DFT results

At the PBEsol level, Nb₂W₂Mo₃ (space group No. 12) (remark: without LO-TO splitting) shows a highest Γ-point phonon frequency of 275 cm⁻¹.
According to PBEsol, InSnBr3 (space group R-3) (remark: without LO-TO splitting) has a highest Γ-point phonon frequency of 143 cm⁻¹.
At the PBEsol level, BaPd₅Ga₂ (space group No. 71) (remark: without LO-TO splitting) shows a highest Γ-point phonon frequency of 264 cm⁻¹.
According to PET-OMat-S (machine-learned potential), Mg₂FeGa₃ (space group No. 63) (remark: without LO-TO splitting) has a highest Γ-point phonon frequency of 298 cm⁻¹.